First-principles data

We ran r2SCAN+U on BaLa4Cr4TiO15 (Cmmm) and found that its ΔE to next VB (same spin) is 0.00 eV.
We ran DFT (r2SCAN) on Sr2Pd3 (Cmce) and found that its average interband ε₂ between 800 and 2500 nm is 23.
When NiRh4Pd (No. 123) is calculated with DFT (r2SCAN), the plasma frequency ωp is 6.48 eV, the root-mean-square Fermi velocity is 3.95 ×10⁵ m/s, the interconnect figure of merit ρλ is 5.21 ×10⁻¹⁶ Ω m², the lowest Drude plasma frequency is 5.65 eV, the plasma frequency along the direction where it is highest is 6.85 eV and the ρλ along the most favorable axis is 4.58 ×10⁻¹⁶ Ω m².
We ran DFT (r2SCAN) on Er2FeSi2 (C2/m) and found that its C46 is 2.9 GPa.
When Ba2ZnF6 (No. 139) is calculated with r2SCAN shifted to the HSE06 gap, the threshold energy for direct absorption of 1 per micrometer is 8.16 eV, the theoretical onset–gap separation (E_onset − E_gap) is 0.82 eV, the threshold energy for direct absorption of 10 per micrometer is 8.49 eV, the α_direct at λ = 589 nm is 0.00 per μm and the ideal solar conversion efficiency of a 0.5 micron thick PV cell without phonon-assisted absorption is 0.0 %.
When Sr2Pd4PtGe3 (No. 115) is calculated with DFT (r2SCAN), the Sr 4d contribution to N(EF) in states per eV per Sr atom is 0.42, the Pd 4d contribution to N(EF) in states per eV per Pd atom is 0.37, the Pt 5d contribution to N(EF) in states per eV per Pt atom is 0.69, the Ge 4s contribution to N(EF) in states per eV per Ge atom is 0.062 and the Ge 4p contribution to N(EF) in states per eV per Ge atom is 0.64.
When Y5In2Te2 (No. 64) is calculated with r2SCAN+rVV10, the number of electrons in occupied 4d states per Y atom is 2.1, the DOS-weighted average of E − EF over occupied Y 4d states is -2.11 eV, the number of electrons in occupied 5s states per In atom is 1.1, the DOS-weighted average of E − EF over occupied In 5s states is -5.84 eV, the number of electrons in occupied 5p states per In atom is 2.6 and the DOS-weighted average of E − EF over occupied In 5p states is -1.76 eV.
We ran DFT (r2SCAN) on PbHg2ZnF8 (No. 10) and found that its electron effective mass mn* (density of states) is 1.8 m_e, its effective DOS Nc (T = 300 K) is 6.1e+19 cm^-3, its E_CB2 − E_CB1 is 1.21 eV, its effective mass of a hole (m*h) is 4.2 m_e, its effective hole mass for density of states calculations is 7.5 m_e and its 300 K effective density of valence-band states NV is 5.2e+20 cm^-3.
We ran DFT (r2SCAN) on NASICON-type Na4Hf2Ge3O12 and found that its average Bader charge of Na is 0.90 e, its average Bader charge of Hf is 2.77 e, its average Bader charge of Ge is 2.48 e and its average Bader charge of O is -1.38 e.
When NaCuPtO4 (No. 74) is calculated with DFT (r2SCAN), the E_hull is 0.0 meV/atom, the atomisation energy per atom is 4.09 eV/atom, the density is 6.98 g/cm^3 and the spin-orbit-corrected formation energy per atom is -0.957 eV/atom.
When ScTe (scandium monotelluride) (No. 129) is calculated with r2SCAN+rVV10, the position of the reflectivity dip is 630 nm and the reflectance at the dip is 20 %.
When Ba2MnTaO6 (No. 139) is calculated with r2SCAN+U, the linear pressure coefficient of Eg is -26.0 meV/GPa, the theoretical hydrostatic deformation potential of the gap (dE_g/dlnV) is 3.62 eV, the theoretical volume deformation potential of the minimum direct band gap is 2.93 eV, the relative change in magnetic moment per unit volumetric strain, (dM/M)/(dV/V) is 0.20 and the bulk modulus is 139 GPa.